First-principles data

molybdenum vacancy close to the a-SiO₂/ML-MoS₂ interface, 3.1 Å from interface 1 on the monolayer MoS₂ side, 6-fold S-coordinated site by HSE06+D3(BJ) (remark: one site in one model; includes a wider rearrangement of the stack; the carrier is trapped on other atoms nearby; a broken-symmetry spin state; this method missed its lab check) -> thermodynamic charge-state transition energy (-1/-2) measured from the valence band top of amorphous SiO₂ 4.02 eV, E_c − E(-1/-2), amorphous SiO₂ 3.45 eV